According to r2SCAN, a NiRu(1 1 0) slab [P4/mmm] (5.4 Å thick layer) has a mean nearest-neighbour distance of 2.517 Å, a vertical distance between the film's topmost and bottommost nuclei of 3.545 Å and a shortest nearest-neighbor distance of 2.505 Å.
At the PBE level, the (001) surface of Ir2Co3 [Immm] (6.5 Å film) shows a mean nearest-neighbour distance of 2.472 Å, a vertical distance between the film's topmost and bottommost nuclei of 4.867 Å and a shortest nearest-neighbor distance of 2.433 Å.
At the PBEsol level, a Rh2WTi(1 1 0) slab [P4/mmm] (9.8 Å thick layer) shows a mean nearest-neighbour distance of 2.599 Å, a vertical distance between the film's topmost and bottommost nuclei of 8.365 Å and a shortest nearest-neighbor distance of 2.498 Å.
According to PBE, a Mo2CrVN4(11-20) slab [P-3m1] (7.0 Å thick layer) (remark: doubtful) has a mean nearest-neighbour distance of 1.998 Å, a vertical distance between the film's topmost and bottommost nuclei of 5.508 Å and a shortest nearest-neighbor distance of 1.879 Å.
At the PBEsol level, the (11-20) surface of TiNiSi4 [R-3m] (3.6 Å film) shows a mean nearest-neighbour distance of 2.303 Å, a vertical distance between the film's topmost and bottommost nuclei of 2.115 Å and a shortest nearest-neighbor distance of 2.239 Å.
At the PBE level, an indium gallium zinc oxide(11-20) slab [R3m] (5.0 Å thick layer) shows a mean nearest-neighbour distance of 1.953 Å, a vertical distance between the film's topmost and bottommost nuclei of 3.597 Å and a shortest nearest-neighbor distance of 1.854 Å.
At the PBEsol level, a sheet of InGaSeS shows a mean nearest-neighbour distance of 2.466 Å, an out-of-plane distance between the outermost atoms of 5.186 Å, a lattice parameter a of 3.782 Å, a unit cell dimension b of 6.542 Å, a mean bond length at the S site for 3-fold coordination of 2.443 Å and a mean bond length at the Se site for 3-fold coordination of 2.547 Å.
At the r2SCAN level, a calcium dichloride(1 1 1) slab [Fm-3m] (7.6 Å thick layer) shows a mean nearest-neighbour distance of 2.898 Å, a vertical distance between the film's topmost and bottommost nuclei of 6.025 Å and a shortest nearest-neighbor distance of 2.872 Å.